Computed values

With r2SCAN+rVV10, we obtain for Ti-doped polar orthorhombic HfO2 (Pca2₁) with Ti on 6.25% of cation sites (clamped to the polar phase's (001) plane at -1% biaxial strain, in its own lowest orientation, one quasi-random Hf30Ti2O64 cell) a mean Bader charge of Ti of 2.36 e, a mean Bader charge of Hf of 2.73 e and a mean Bader charge of O of -1.35 e.
With r2SCAN+rVV10, we obtain for non-polar orthorhombic (Pbcn) Hf0.5Zr0.5O2 with Ti on 3.12% of the cation sites (stress-free, one quasi-random Zr16Hf15TiO64 cell) a mean Bader charge of Ti of 2.38 e, a mean Bader charge of Hf of 2.74 e, a mean Bader charge of Zr of 2.71 e and a mean Bader charge of O of -1.35 e.
With r2SCAN+rVV10, we obtain for Ti-doped antipolar orthorhombic Pbca ZrO2 with 6.25% of the cation sites occupied by Ti (clamped to the polar phase's (001) plane at +2% biaxial strain, in its own lowest orientation, one quasi-random Zr30Ti2O64 cell) a mean Bader charge of Ti of 2.35 e, a mean Bader charge of Zr of 2.69 e and a mean Bader charge of O of -1.33 e.
With DFT-r2SCAN, we obtain for TiN (space group Fm-3m, #225) a mean Bader charge of Ti of 1.83 e and a mean Bader charge of N of -1.83 e.
With r2SCAN+rVV10, we obtain for the P21/c monoclinic phase of Hf0.5Zr0.5O2 with Ti dopants occupying 6.25% of cation sites (clamped to the polar phase's (111) plane at +2% biaxial strain, in its own lowest orientation, one quasi-random Hf15Zr15Ti2O64 cell) a mean Bader charge of Ti of 2.35 e, a mean Bader charge of Hf of 2.72 e, a mean Bader charge of Zr of 2.68 e and a mean Bader charge of O of -1.34 e.
Calculations on tetragonal P42/nmc Hf0.5Zr0.5O2 with Ti substituting 12.5% of the cations (stress-free, one quasi-random Hf14Zr14Ti4O64 cell) with r2SCAN+rVV10 (remark: the tetragonal cell is distorted, and is tetragonal only on average) yield a mean Bader charge of Ti of 2.34 e, a mean Bader charge of Hf of 2.73 e, a mean Bader charge of Zr of 2.70 e and a mean Bader charge of O of -1.33 e.
Calculations on the P21/c monoclinic phase of HfO2 with Ti dopants occupying 9.38% of cation sites (stress-free, one quasi-random Hf29Ti3O64 cell) with r2SCAN+rVV10 yield a mean Bader charge of Ti of 2.35 e, a mean Bader charge of Hf of 2.72 e and a mean Bader charge of O of -1.34 e.
Calculations on Ti-doped antipolar orthorhombic Pbca Hf0.5Zr0.5O2 with 25% of the cation sites occupied by Ti (stress-free, one quasi-random Hf12Zr12Ti8O64 cell) with r2SCAN+rVV10 yield a mean Bader charge of Ti of 2.35 e, a mean Bader charge of Hf of 2.73 e, a mean Bader charge of Zr of 2.69 e and a mean Bader charge of O of -1.31 e.
Calculations on Ti-doped polar orthorhombic ZrO2 (Pca2₁) with Ti on 12.5% of cation sites ((111) film at +2% biaxial strain, one quasi-random Zr28Ti4O64 cell) with r2SCAN+rVV10 (remark: the polar phase is strongly distorted) yield a mean Bader charge of Ti of 2.36 e, a mean Bader charge of Zr of 2.69 e and a mean Bader charge of O of -1.32 e.